First-principles data

* Ge3Y in Cmcm, V_Ge[0] defect, Wyckoff 4c, x = 0, y = 0.81, z = 0.25, germanium-rich: r2SCAN ΔE_f without atomic relaxation 1.68 eV
* GaPS3Se in P1, Fe_Ga defect, at the defect's most favorable μ limit: r2SCAN with HSE06 band edges (remark: further charges may be stable) defect formation energy at mid-gap 0.28 eV
* BaSrCu3 in P3m1: r2SCAN+rVV10 shortest Cu–Cu distance 2.46 Å, shortest Sr–Cu bond length 2.89 Å, shortest Ba–Cu bond length 3.05 Å
* La4N2Se3 in C2/c, Se vacancy, site 4e at 0 0.4 0.25: DD-RSH-CAM (remark: further charges may be stable) (1+/2+) thermodynamic transition level above the valence band edge 1.88 eV, (1+/2+) thermodynamic transition level below the conduction band edge 0.72 eV, (0/1+) thermodynamic transition level above the valence band edge 2.57 eV, (0/1+) thermodynamic transition level below the conduction band edge 0.03 eV
* CrB-type vanadium monoboride in Cmcm, dilute-limit Au incorporation: r2SCAN (remark: it replaces V) E_sol at the solubility limit 3.71 eV, ΔV 5.6 Å³ per solute atom
* cadmium telluromolybdate in P-421m, V_O defect, 4e site, x = 0.18, y = 0.68, z = 0.43, in the growth limit that most favours the defect: r2SCAN+rVV10 with HSE06 band edges defect formation energy at mid-gap 0.73 eV
* 3C-gallium(III) phosphide, (Cd_Ga–O_P) defect complex: HSE06 complex binding energy (positive if bound) for Cd_Ga[1-] + O_P[1+] ⇌ (Cd_Ga-O_P)[0] 1.13 eV, complex binding energy (positive if bound) for Cd_Ga[1-] + O_P[1-] ⇌ (Cd_Ga-O_P)[2-] 0.22 eV
* ZrGe2O6 in C2/c, Al on Zr's site: r2SCAN with HSE06 band edges zero-phonon energy for electron capture at a centre of charge 0 4.44 eV, lattice reorganization energy λ (e⁻ capture, initial q = 0) 1.40 eV, mean phonon energy ħω for electron capture at q = 0 63 meV, lower bound to the Huang-Rhys S factor for electron capture at a centre in charge state 0 22.2, classical barrier for nonradiative electron capture in the 0 charge state 1.65 eV, photoluminescence peak energy for radiative recombination of a conduction-band electron with the defect in charge state 0 3.04 eV